{"formula": "I1 P1 Rb4", "sg": "R3̄m", "xc": "LAK", "density of states within about 0.2 eV of the Fermi energy [states/eV per atom]": 0.491}
{"formula": "Pt2Mo-type MoNi₂", "case": "-3% equibiaxial strain in (001)", "xc": "DFT-LDA", "density of states within about 0.2 eV of the Fermi energy [states/eV per atom]": 0.660, "average Fermi velocity [10⁵ m/s]": 3.924}
{"formula": "SnCu intermetallic", "sg": "Cmcm", "xc": "GGA-PBEsol", "density of states within about 0.2 eV of the Fermi energy [states/eV per atom]": 0.336, "average Fermi velocity [10⁵ m/s]": 11.10, "Drude plasma energy ħω_p averaged over directions [eV]": 8.347, "⟨ρλ⟩ (orientational average) [10⁻¹⁶ Ω m²]": 8.802}
{"formula": "S1 Se2 Sn4 Te1", "sg": "R3m", "case": "at the lattice parameters of Ge₄SSe₂Te", "xc": "HSE", "density of states within about 0.2 eV of the Fermi energy [states/eV per atom]": 0.123}
{"formula": "B1 Ga3 In1 Sb5", "sg": "R3m", "xc": "DFT-LDA", "density of states within about 0.2 eV of the Fermi energy [states/eV per atom]": 0.057}
{"formula": "scandium titanium carbide Sc₂TiC₂", "sg": "C2/c", "xc": "GGA-PBEsol", "density of states within about 0.2 eV of the Fermi energy [states/eV per atom]": 0.615, "G_H [GPa]": 98.70, "Hill Young's modulus E_H [GPa]": 236.8, "Hill-averaged Poisson ratio": 0.200, "polycrystalline longitudinal elastic wave velocity v_l [km s⁻¹]": 8.287, "transverse sound velocity v_t of the polycrystalline aggregate [km s⁻¹]": 5.077}
{"formula": "palladium germanide Pd₅Ge", "sg": "C2/m", "case": "at the lattice parameters of Cu₅Ge", "xc": "HSE", "density of states within about 0.2 eV of the Fermi energy [states/eV per atom]": 0.430}
{"formula": "hafnium tantalum tungsten carbide Hf₂TaWC₄", "sg": "Cmmm", "xc": "r²SCAN", "density of states within about 0.2 eV of the Fermi energy [states/eV per atom]": 0.285}
{"formula": "Y₂NiZn intermetallic", "sg": "P4/mmm", "xc": "DFT-LDA", "density of states within about 0.2 eV of the Fermi energy [states/eV per atom]": 0.624}
{"formula": "FePd₂Cu intermetallic", "sg": "P4/mmm", "case": "under uniaxial strain of +0.75% in the [001] direction", "xc": "rev-vdW-DF2", "density of states within about 0.2 eV of the Fermi energy [states/eV per atom]": 0.694, "average Fermi velocity [10⁵ m/s]": 4.371, "spin polarisation in the vicinity of the Fermi level [%]": -52.34, "maximum atom-resolved spin moment [μ_B]": 2.947, "energy relative to the unstrained structure [meV atom⁻¹]": 0.122, "applied uniaxial stress (σ > 0 for tension) [GPa]": 0.582}
{"formula": "MoSi2-type Ti₂Pd", "sg": "I4/mmm", "case": "under uniaxial strain of -0.75% in the [100] direction", "xc": "GGA-PBEsol", "density of states within about 0.2 eV of the Fermi energy [states/eV per atom]": 0.626, "average Fermi velocity [10⁵ m/s]": 4.105, "energy relative to the unstrained structure [meV atom⁻¹]": 0.535, "applied uniaxial stress (σ > 0 for tension) [GPa]": -1.161}
{"formula": "RhCu₂ intermetallic", "sg": "C2/m", "xc": "PBEsol+SOC", "density of states within about 0.2 eV of the Fermi energy [states/eV per atom]": 1.243}
{"formula": "barium palladium zinc silicide BaPdZn₂Si", "sg": "I4mm", "case": "+1.5% [110]/[001] shear strain", "xc": "GGA-PBEsol", "density of states within about 0.2 eV of the Fermi energy [states/eV per atom]": 0.462, "energy relative to the unstrained structure [meV atom⁻¹]": 0.487, "shear stress component [GPa]": 0.539}
{"formula": "Ni₂AuSn₂ intermetallic", "sg": "P3m1", "case": "pressurized to 3 GPa", "xc": "mBEEF", "density of states within about 0.2 eV of the Fermi energy [states/eV per atom]": 0.374}
{"formula": "MnCoPtNi", "sg": "Pmmm", "case": "+0.75% biaxial strain in the (001) plane", "xc": "MVS", "density of states within about 0.2 eV of the Fermi energy [states/eV per atom]": 0.931, "average Fermi velocity [10⁵ m/s]": 3.269, "spin polarisation in the vicinity of the Fermi level [%]": -65.40, "maximum atom-resolved spin moment [μ_B]": 3.696}
{"formula": "L12 NiPt3", "sg": "Pm-3m", "xc": "DFT-LDA", "density of states within about 0.2 eV of the Fermi energy [states/eV per atom]": 1.599, "average Fermi velocity [10⁵ m/s]": 3.077, "spin polarisation in the vicinity of the Fermi level [%]": -34.59, "maximum atom-resolved spin moment [μ_B]": 0.521}